DFT results

formula & symmetry & case & method & remark & enthalpy of formation [eV per atom] \\
\hline
Cs2HfF4Br2 & No. 12 & - & WC & doubtful: it includes the strain energy of another functional's geometry & -3.07 \\
LaScZr2P4 & No. 11 & (2+2) SL & LDA & doubtful: it includes the strain energy of another functional's geometry & -1.46 \\
Co4Rh & I4/m & - & MS-B86bl & doubtful: it includes the strain energy of another functional's geometry & -0.02 \\
Ba2HFI2 & P-4m2 & 1 + 1 superlattice & GGA-PBEsol & - & -2.21 \\
LaAuO3 & No. 40 & - & r²SCAN & - & -2.14 \\
Zr2Ta2Pt4SiGe3 & No. 1 & (2+2) SL & BEEF-vdW & doubtful: it includes the strain energy of another functional's geometry & -0.70 \\
Co2Ni & No. 62 & - & SevenNet-0 (machine-learned potential) & - & 0.02 \\
DyCuOSe & No. 129 & - & optPBE-vdW & doubtful: it includes the strain energy of another functional's geometry & -1.95 \\
Rb2ZrBr6 & No. 225 & - & HSE06 & - & -1.85 \\
LaBr2I & P21/m & - & SCAN+rVV10 & doubtful: it includes the strain energy of another functional's geometry & -2.33 \\
AuPO2 & Pm & - & rev-vdW-DF2 & - & -1.18 \\
TaZrInGa & No. 99 & - & r²SCAN & - & -0.25 \\